Simulation summary

transition-state theory on HSE06-D3(BJ)//r2SCAN+rVV10 predicts that the reaction SiHCl3(g) → SiCl3* + H* (dissociative adsorption; SiCl3 goes to the Ge atom and H to the Si atom) at the two atoms of one dimer (bare Si and bare Ge) on 2×1 reconstruction of the clean Si(001) surface (surface supercell of 2.36 nm²) (remark: r2SCAN+rVV10 missed its lab check on barriers) has a base-10 logarithm of the rate constant (s⁻¹) at 800 °C, with the adsorbed state as the initial state of 9.8 and a base-10 logarithm of the rate constant (s⁻¹) at 1000 °C, with the adsorbed state as the initial state of 10.1.
ωB97M-V//ωB97X-D3(BJ) predicts that gaseous SbH2(OEt) (name: ethoxodihydridoantimony) has an antimony 5p content of the orbital vacated by vertical electron removal of 59 %, an antimony 5s content of the orbital vacated by vertical electron removal of 17 %, a hydrogen 1s content of the orbital vacated by vertical electron removal of 15 % and an rms radius of the hole orbital for vertical ionization of 1.8 Å.
LDA on rescaled PBEsol geometries gives the crystal surface cut parallel to the (5 -1 1) plane of nickel monoaluminide (NiAl) (space group #221) (unreconstructed, vicinal to Al-ended (100), third lowest-energy edge termination in PBEsol at midway chemical potentials, whose least coordinated atom is Al with 4 neighbours, with 1 more Al atom per period than the crystal and its terraces would have) (remark: not checked against measurements) a workfunction of 4.33 eV.
rev-vdW-DF2 predicts that AlI2* ⟶ AlI* + I* at the Al-terminated (110) facet of γ-phase TiAl (remark: this method puts whole depositions too far uphill) has an energy of reaction with all species adsorbed separately of 0.17 eV.
HSEsol predicts that the As–vacancy complex (As(Si)–Va(O)) in quartz (silica) (space group #154) (lowest-energy configuration for each charge state) (remark: not checked against measurements) has a relaxation volume of the defect with charge 0 of -3.5 Å^3.
PW6B95-D3(BJ)//ωB97X-D3(BJ) predicts that the reactant complex of the gas-phase abstraction Ru(PhEt)(chd) + H → Ru(cyclo[CH2CHCHCHCHCH])(PhEt) + H2 (doublet; PhEt: ethylbenzene, chd: 1,3-cyclohexadiene) (remark: not checked against measurements) has a ΔH(298 K) relative to separated reactants of -76.2 kJ mol⁻¹.
CCSD(T)//PBE0-D3(BJ) gives the gas-phase reaction Sn(iPr)(NMe2)3 + H2O → Sn(iPr)(NMe2)2(OH) + HNMe2 (remark: not checked against measurements) an enthalpy change of the reaction at 298 K of -23.0 kJ mol⁻¹.
PBEsol on rescaled r2SCAN geometries gives the substitutional-interstitial Ti-H pair (Ti on the Al site) in aluminum (Al) (space group #225) (108 atoms in the defect-free supercell) (remark: not checked against measurements; takes r2SCAN's k-mesh correction, which is too large for this functional; only an order of magnitude, with no vibrational entropy) a log10 of the equilibrium association constant K = [XY]/([X][Y]) in dilute solution at 100 °C (pair and free-solute concentrations per host atom) of 4.9 and a log10 of the equilibrium association constant K = [XY]/([X][Y]) in dilute solution at 400 °C (pair and free-solute concentrations per host atom) of 3.0.
HSE06 on r2SCAN geometries predicts that the metal atom (of those within 4 Å) whose 1s level changes most at an O vacancy (charge +2) in gallium zinc oxide (amorphous, 2 Ga per 1 Zn) (remark: such values missed their lab check; a learned potential made the glass; some sites include a lasting rearrangement of the glass) has an average absolute value of e²qQ/h (C_Q) for ⁶⁷Zn at 4 such sites occupied by zinc of 31.1 MHz, a lowest absolute value of C_Q(⁶⁷Zn) across 4 Zn-occupied sites of 24.8 MHz, a maximum magnitude of the ⁶⁷Zn quadrupolar coupling constant C_Q over 4 sites where that atom is Zn of 47.3 MHz and a 1σ dispersion in the magnitude of C_Q (e²qQ/h) for ⁶⁷Zn over 4 zinc sites of 10.9 MHz.
PBEsol ΔSCF on r2SCAN+rVV10 geometries predicts that a C atom (bonded to 2 H, C and S) of intact adsorbed EtSH on clean m-ZrO2(-111) (areal coverage of 0.75 per square nanometer) (remark: not checked against measurements) has a core-level C 1s binding-energy shift (relative to C bonded to 2 H, C and S in gaseous EtSH) of -0.75 eV.
transition-state theory on rev-vdW-DF2//r2SCAN+rVV10 (no better than guessing on published processes) predicts that the initial uptake of SiCl4 with no inhibitor on bare Ge(100), with buckled dimers (p(2×2)) versus amorphous SiO2 with 4.1 OH per nm² (precursor at 10 Pa) (remark: this method missed its lab check on sticking probabilities; first steps on ideal surfaces, not a film's selectivity; one patch of a glass that a learned potential made; the limits are for a further step that takes 1 s or no time; the reference surface relaxed to a lower form; the slab has a lower form; this approach missed its lab check on selectivity; uptake on bare Ge may be too low) has a log10 relative uptake rate (bare Ge vs. SiO2, 400 °C, lower limit) of 3.6, a log10 relative uptake rate (bare Ge vs. SiO2, 500 °C, lower limit) of 1.7, a log10 relative uptake rate (bare Ge vs. SiO2, 600 °C, lower limit) of 0.3, an upper bound on log10 of the ratio of the uptake rate on bare Ge to that on SiO2 at 400 °C of 5.2, an upper bound on log10 of the ratio of the uptake rate on bare Ge to that on SiO2 at 500 °C of 4.8 and an upper bound on log10 of the ratio of the uptake rate on bare Ge to that on SiO2 at 600 °C of 4.5.
transition-state theory on ωB97M-V//r2SCAN+rVV10 gives the reaction N-H* + Ru(EtCp)(NC4H4) → N-Ru(EtCp)* + pyrrole (Ru(EtCp)(NC4H4) = (ethylcyclopentadienyl)(pyrrolyl)ruthenium) on amorphous Si3N4 with 4.3 NH2 and 4.3 NH per nm² (1.16 nm² cell, gas at 10 Pa) (remark: r2SCAN+rVV10 missed its lab check on sticking probabilities; its edge-sharing tetrahedra may be unusually reactive; one patch of a glass that a learned potential made; the slab has a lower form) a log10 of the site-normalized net reaction rate in s⁻¹ at 150 °C, with competing channels neglected of -15.0, a log10 of the site-normalized net reaction rate in s⁻¹ at 250 °C, with competing channels neglected of -11.4, a log10 of the site-normalized net reaction rate in s⁻¹ at 350 °C, with competing channels neglected of -9.0 and a log10 of the site-normalized net reaction rate in s⁻¹ at 450 °C, with competing channels neglected of -7.2.
r2SCAN+rVV10 predicts that one CO2 molecule on free-standing monolayer h-BN with a ten-atom hole (two fused rings) whose 8 rim atoms each carry one H (the relaxed defect's two sides differ, and one is called the upper) (remark: r2SCAN+rVV10 missed its lab check on the few such cases measured) has a permeation transition-state energy relative to the gas phase of 0.024 eV, an adsorption energy (in its physisorption well on the upper side, negative if bound) of -0.228 eV and a barrier to pass through the sheet from its physisorption well on the upper side of 0.252 eV.
transition-state theory on RPBE with PBEsol's prefactor gives a single Ir adatom on Rh(111) under 3% of biaxial compression (remark: not checked against measurements; functionals disagree on its spin) a Γ_hop per path in the easiest direction at 25 °C of 6.3e+08 s⁻¹, a Γ_hop per path in the easiest direction at 100 °C of 3.1e+09 s⁻¹, a Γ_hop per path in the easiest direction at 250 °C of 1.9e+10 s⁻¹ and a Γ_hop per path in the easiest direction at 400 °C of 5.4e+10 s⁻¹.
r²SCAN gives an In atom (bonded to 5 O; 3.21 Å from the defect) at interstitial H (charge +1; as a hydroxyl; nearest metals Zn at 2.3 Å, Ga at 2.5 Å, In at 2.7 Å, Zn at 2.8 Å and Ga at 3.0 Å) in amorphous In-Ga-Zn oxide (In:Ga:Zn = 1:2:1) (remark: such values missed their lab check, which had only other elements; a learned potential made the glass; includes a lasting rearrangement of the glass; the sign means little, as η is near 1) a ¹¹⁵In nuclear quadrupole coupling constant (C_Q) of -175 MHz and a quadrupolar asymmetry of 0.94.
optB88-vdW//rev-vdW-DF2 predicts that the CH2CHCCH2 + O → CH2CHCCH + OH reaction with all species adsorbed on Mo(110) (remark: the same calculation in rev-vdW-DF2 missed its lab check; a lower path, on which other bonds change too, may exist) has an activation barrier from reactants adsorbed at infinite separation of 1.66 eV.
optB88-vdW//rev-vdW-DF2 gives the reaction Al(N(CH3)2)(hfac)* → Al(hfac)* + N(CH3)2* on Al-terminated θ-CuAl2(001) (hfac: hexafluoroacetylacetonate) (remark: this method puts whole depositions too far uphill) an energy of reaction with all species adsorbed separately of 1.03 eV.
LDA predicts that polar orthorhombic (Pca21) Hf0.5Zr0.5O2 with B on 12.5% of the cation sites and compensating vacancies on 3.12% of the O sites (stress-free, one quasi-random Hf14Zr14B4O62 cell, single domain, axis 1 the long one and 3 along the polarization as counted from fluorite) (remark: not checked against measurements) has a stiffness coefficient C11 of 326 GPa, a stiffness coefficient C22 of 308 GPa, a stiffness coefficient C33 of 356 GPa, a stiffness coefficient C23 of 107 GPa, a stiffness coefficient C13 of 113 GPa and a stiffness coefficient C12 of 111 GPa.
B2GP-PLYP-D3(BJ)//ωB97X-D3(BJ) gives the gas-phase electron-impact dissociative ionization e + AsCl2(SH) → AsCl(SH)⁺ + Cl + 2e (remark: not checked against measurements) a thermochemical threshold Eth(0 K) of 11.01 eV.
r2SCAN + T-matrix and Boltzmann transport gives an Ag-for-In substitution in cubic indium phosphide (space group #216) (q = -2, n_def = 1 × 10²⁰ cm⁻³, no scattering by free carriers) (remark: this method missed its lab check on dopants that give free carriers; the change in the bonds probably reaches beyond the atoms calculated) a mean phonon-defect scattering rate at 0.5 THz (mass perturbation only) of 0.00019 ns⁻¹, a mean phonon-defect scattering rate at 1 THz (mass perturbation only) of 0.0044 ns⁻¹, a mean phonon-defect scattering rate at 1.5 THz (mass perturbation only) of 0.050 ns⁻¹, a mean phonon-defect scattering rate at 2 THz (mass perturbation only) of 0.42 ns⁻¹ and a mean phonon-defect scattering rate at 3 THz (mass perturbation only) of 0.58 ns⁻¹.
LC-ωPBE-D3(BJ)/SMD//B3LYP-D4 gives aqueous-phase silicon–oxygen bond scission by OH⁻ in silicon oxynitride modeled as the Si(OSiH3)2(NH2)-OSiH3 cluster (associative attack at 1 molar etchant, with 3 more water molecules included explicitly) (remark: this method missed its lab check) a Gibbs free energy barrier at 25 °C (largest rise from the reactants or any preceding minimum) of 53.9 kJ mol⁻¹ and a log10 of the Eyring rate constant per bond (s⁻¹) at 25 °C and 1 M etchant of 3.4.
BEEF-vdW on rev-vdW-DF2 geometries predicts that an ordered monolayer of the thiol C10H5F17S (R-SH → RS* + H*, R = 1H,1H,2H,2H-perfluorodecyl, H* on a surface anion) on bare wurtzite ZnO(10-10) (2.98 molecules per nm², 1 per cell) (remark: this kind of calculation missed its lab check; such changes were mostly too negative) has a change in work function after coating, taken as the vacuum-level step with band bending neglected of 0.45 eV.
r2SCAN+rVV10 gives antipolar o-HfO2 (Pbca) with Ti substituted at 6.25% of the cation sites (in-plane cell vectors of the polar phase's (111) plane scaled by 0% biaxial strain, own orientation of lowest energy, one special quasi-random Hf30Ti2O64 cell) (remark: not checked against measurements) a ΔE vs. polar Pca21 film of -16.4 meV per formula unit.
a collision-limit estimate on CCSD(T)//PBE0-D3(BJ) gives the gas-phase reaction Sc(OH)3 → Sc(OH)2 + OH (remark: not checked against measurements) a common logarithm of an upper bound on the high-pressure-limit rate constant in s⁻¹ at 200 °C of -42.0, a common logarithm of an upper bound on the high-pressure-limit rate constant in s⁻¹ at 300 °C of -31.7 and a common logarithm of an upper bound on the high-pressure-limit rate constant in s⁻¹ at 400 °C of -24.5.